DFT results

(RPA+rSE)@PBEsol//r2SCAN+rVV10 gives the reaction O(surface) + 2 HCl(g) → 2 Cl(surface) + H2O(g) on initially bare α-quartz SiO2(0001), closed by siloxane bridges, after replacing 4.9 O per nm² by 2 Cl each (1.44 nm² cell) (remark: not checked against measurements; a rebuilt layer, which a real surface needn't reach) a mean ΔE_rxn from zero up to this coverage of -0.16 eV. r2SCAN+rVV10 gives the reaction HCl(g) → Cl(surface) + 1/2 H2(g) on Cl-passivated Ge(111) slab, one Cl per top Ge atom, with 4.8 Cl per square nanometre adsorbed on it (1.25 nm² supercell) (remark: this method missed its lab check on metals; a rebuilt layer, which a real surface needn't reach) a mean ΔE_rxn from zero up to this coverage of -0.06 eV. rev-vdW-DF2//r2SCAN+rVV10 gives the reaction NH2(surface) + HCl(g) → Cl(surface) + NH3(g) on GaN(101̄0) terminated by one NH₂ per top Ga and one H per top N, after NH₂→Cl substitution of 4.1 per nm² (0.99 nm² supercell) (remark: not checked against measurements) a mean ΔE_rxn from zero up to this coverage of -1.00 eV and a ΔEr averaged over the coverage interval starting at 2.0 nm⁻² and ending at this coverage of -0.91 eV. r2SCAN+rVV10 gives the reaction H(surface) + HCl(g) → Cl(surface) + H2(g) on diamond(100)-(2×1), with one H on each dimer atom, after replacing 11.9 H per nm² by Cl (1.01 nm² supercell) (remark: this method missed its lab check on metals) a mean ΔE_rxn from zero up to this coverage of 1.50 eV and a ΔEr averaged over the coverage interval starting at 7.9 nm⁻² and ending at this coverage of 3.04 eV. r2SCAN+rVV10 gives the reaction O(g) → O(surface) on bare ZrN(100) following oxygen adsorption, 1.2 × 10¹⁴ cm⁻² O added (0.84 nm² supercell) (remark: not checked against measurements; a rebuilt layer, which a real surface needn't reach) a mean ΔE_rxn from zero up to this coverage of -6.47 eV. r2SCAN+rVV10 predicts that the reaction O(surface) + F2(g) → 2 F(surface) + 1/2 O2(g) on F-substituted m-WO₃(001), initially bare, with 2.8 O per nm² removed and 2 F added for each (1.08 nm² supercell) (remark: not checked against measurements) has a mean ΔE_rxn from zero up to this coverage of -4.10 eV. r2SCAN+rVV10 gives the reaction OH(surface) + HBr(g) → Br(surface) + H2O(g) on β-Si₃N₄(0001) (6.0 OH/nm², 6.0 NH/nm²) after Br substitution of 4.0 OH/nm² (1.50 nm² supercell) (remark: not checked against measurements; the starting surface has a lower form) a mean ΔE_rxn from zero up to this coverage of 0.33 eV and a ΔEr averaged over the coverage interval starting at 2.0 nm⁻² and ending at this coverage of 0.32 eV. r2SCAN+rVV10 gives the reaction 1/2 Br2(g) → Br(surface) on Si(111)(2×2) + 10.4 Br/nm², adsorbed on the bare adatom–rest-atom surface (1.53 nm² supercell) (remark: this method missed its lab check on metals; a rebuilt layer, which a real surface needn't reach) a mean ΔE_rxn from zero up to this coverage of -2.05 eV and a ΔEr averaged over the coverage interval starting at 7.8 nm⁻² and ending at this coverage of -1.18 eV. r2SCAN+rVV10 gives the reaction HCl(g) → HCl(surface, split or whole) on initially bare tetragonal SrTiO3(001), TiO2-ended, after adsorbing 9.9 HCl per nm² (1.21 nm² cell) (remark: not checked against measurements; a rebuilt layer, which a real surface needn't reach) a mean ΔE_rxn from zero up to this coverage of -1.28 eV and a ΔEr averaged over the coverage interval starting at 7.4 nm⁻² and ending at this coverage of -0.50 eV. HSE06//r2SCAN+rVV10 gives the reaction 1/2 I2(g) → I(surface) on initially unpassivated 4H-SiC(112̄0) with 7.5 nm⁻² adsorbed I (1.07 nm² supercell) (remark: r2SCAN+rVV10 missed its lab check on metals) a mean ΔE_rxn from zero up to this coverage of -0.85 eV and a ΔEr averaged over the coverage interval starting at 3.7 nm⁻² and ending at this coverage of -0.44 eV. r2SCAN+rVV10 gives the reaction O(surface) + 2 HCl(g) → 2 Cl(surface) + H2O(g) on initially bare amorphous Al2O3, after replacing 5.4 O per nm² by 2 Cl each (1.11 nm² cell) (remark: not checked against measurements; a rebuilt layer, which a real surface needn't reach; one patch of a glass that a learned potential made) a ΔEr averaged over the coverage interval starting at 2.7 nm⁻² and ending at this coverage of -0.20 eV. RPA@PBEsol//r2SCAN+rVV10 predicts that the reaction 1/2 Br2(g) → Br(surface) on bare InP(110) following bromine adsorption, 12.2 × 10¹⁴ cm⁻² Br added (1.47 nm² supercell) (remark: r2SCAN+rVV10 missed its lab check on metals; a rebuilt layer, which a real surface needn't reach) has a mean ΔE_rxn from zero up to this coverage of -1.25 eV.